With Boltzmann transport in two models of scattering (r2SCAN's bands fitted to HSE06's, with spin-orbit coupling), we obtain for InSbTe3 (R3m) (temperature: 300, bands: hse06, doping: 19) a two-signed Seebeck coefficient at 300 K of 0.0 μV/K.